[GGA-PBEsol] Hf5Bi2N3 (R-3m): density of states within about 0.2 eV of the Fermi level = 0.533 states/eV per atom
[r2SCAN-L] Mo4Ir2PtAg (Pmm2), +0.75% (001) biaxial strain: density of states within about 0.2 eV of the Fermi level = 0.592 states/eV per atom
[GGA-PBEsol] Mo3MnIn2C2 (P3m1): density of states within about 0.2 eV of the Fermi level = 0.578 states/eV per atom, spin polarisation near the Fermi level = -32.37 %, largest spin moment on one atom = 1.784 μB
[GGA-PBEsol] La4RhAu2In (R-3m): density of states within about 0.2 eV of the Fermi level = 0.725 states/eV per atom
[LAK] NbMnFe (Imma): density of states within about 0.2 eV of the Fermi level = 1.135 states/eV per atom
[HSE06 hybrid DFT] Mg2Y3Ga (P-3m1): density of states within about 0.2 eV of the Fermi level = 0.606 states/eV per atom
[GGA-PBEsol] ZrTi2MoN4 (R3m) (remark: doubtful: the average over energy may be far from the value at the Fermi level itself, and can even change the other way): density of states within about 0.2 eV of the Fermi level = 0.442 states/eV per atom
[mTASK] monogermane (Pmma): density of states within about 0.2 eV of the Fermi level = 0.130 states/eV per atom